DFT results

homogeneous gas reaction ZrCl4 + H → ZrCl3 + HCl (abstraction by H) / ωB97X-D3(BJ) / q_Zr (Hirshfeld, product 1): 0.58 e / interatomic distance R(H-Cl) of the newly created bond in the second product: 1.28 Å / MBO of the newly formed H–Cl bond in product 2: 0.99